Calculated properties

O1 S1 Zn2 in I4̄2d
functional: HSE12
calculated band gap: 2.88 eV
experiment: ZnO0.5S0.5 (alloy): band gap = 2.6 eV (film)

Au2 Ga1 Sc1 Zn2 in P3̄m1
functional: DFT (r2SCAN)
lattice constant a: 4.494 Å
lattice constant c: 5.801 Å
density: 10.46 g/cm³
mean distance to the nearest neighbour: 2.697 Å
shortest distance between two atoms: 2.596 Å

Ge7 Si5 Sn2 in I4̄m2, arsenic atom occupying a germanium lattice site (AsGe) (site 1 of 4), 1 in 14
functional: DFT (LDA)
substitution energy: 0.52 eV

Ag2 S1 Se1 Te2 Y2 in Cm
functional: B3LYP
calculated band gap: 2.76 eV

Pt1 S4 Te1 in P1̄
functional: rVV10
lattice constant a: 3.720 Å
lattice constant c: 6.734 Å
density: 5.572 g/cm³
mean distance to the nearest neighbour: 2.503 Å
mean distance from S to its 2 nearest neighbours: 2.525 Å

La2 O9 Si1 Ti2 in C2/m, bismuth atom occupying a titanium lattice site (BiTi) (site 1 of 2), 1 in 4
functional: rSCAN
calculated gap between filled and empty levels: 0.000 eV

P1 Pd1 Sr1 in P6̄m2, (112̄0) slab, 8.2 Å film
functional: DFT (r2SCAN)
work function: 3.40 eV

Al1 As4 In6 P3 in Cm, neutral missing indium atom (VIn) (site 4 of 6), 42-atom cell, from the pure elements
functional: MACE-MPA-0 (machine-learned potential)
formation energy: 1.66 eV

Cu2 Ge2 U1 in I4/mmm, yttrium atom occupying a uranium lattice site (YU), 1 in 5
functional: PET-OMat-S (machine-learned potential)
substitution energy: -1.57 eV

Ge2 Mn3 Si1 Zr3 in P6̄2m
functional: MACE-MPA-0 (machine-learned potential)
formation energy: -0.64 eV/atom

Au1 Si1 Y1 in P6̄m2, (112̄0) slab, 4.3 Å film
functional: DFT (PBEsol)
density of states within about 0.2 eV of the Fermi level: 0.978 states/eV per atom

FePd5Sb in P4/mmm, neutral Fe-on-Pd antisite (10-fold site), 28-atom cell, from the pure elements
functional: DFT (r2SCAN)
formation energy: 1.00 eV

Ba2Zn2SiSn in P-6m2, K substituting for Ba, 1 in 8
functional: GAM
density of states within about 0.4 eV of the Fermi level: 0.375 states/eV per atom

Cs1 I4 In2 K1 in P2/m, neutral potassium-on-indium antisite (KIn) (site 2 of 2), 32-atom cell
functional: DFT (LDA)
calculated widest gap near the Fermi level: 2.059 eV
calculated gap between filled and empty levels: 2.059 eV

Ge2 Pd1 Y1 Zn1 in I4̄m2, silicon atom occupying a germanium lattice site (SiGe), 1 in 10
functional: hybrid DFT (HSE06)
density of states within about 0.4 eV of the Fermi level: 0.177 states/eV per atom

Ni2 Ta1 Te3 in P2₁/m, ultrathin sheet, 1 layer
functional: MS1
remark: doubtful: it includes the strain energy of another functional's geometry
formation energy: -0.36 eV/atom

Pt1 Si1 Y2 in Amm2, (010) slab, 4.0 Å film
functional: DFT (PBEsol)
surface energy: 1.39 J/m2

H1 Lu1 Te1 in P6̄m2
functional: SevenNet-l3i5 (machine-learned potential)
shear modulus (Hill average): 64.07 GPa
Young's modulus (Hill average): 155.2 GPa
elastic constant C11: 171.9 GPa
elastic constant C12: 48.38 GPa
elastic constant C13: 47.07 GPa
elastic constant C33: 178.2 GPa

Cl2 Pt1 S2 in C2/m
functional: rVV10
shear modulus (Hill average): 22.67 GPa
Young's modulus (Hill average): 57.12 GPa
Poisson's ratio (Hill average): 0.260

Cs1 Cu1 S1 in Cmcm, (100) slab, 5.3 Å film
functional: optPBE-vdW
ionization potential: 2.37 eV

MoSCl3 in P-1, P substituting for S, 1 in 8
functional: SevenNet-0+D3(BJ) (machine-learned potential)
substitution energy: 0.66 eV

orthorhombic BeSiN₂ in Pna2₁, (010) slab, 5.7 Å film
functional: HSE12s
electron affinity: 2.03 eV

B1 Pd6 Zn2, slab cut parallel to the (111) plane, about 9 Å thick (on the ordered crystal's own axes), with Rh for the outermost Pd
functional: DFT (PBEsol)
mean distance to the nearest neighbour: 2.177 Å
height between the outermost atoms: 6.754 Å
distance from a replaced site to the nearest atom of the rest of the film: 1.996 Å

Nb1 Ni3 in P6₃/mmc
functional: TASK
density of states within about 0.2 eV of the Fermi level: 0.508 states/eV per atom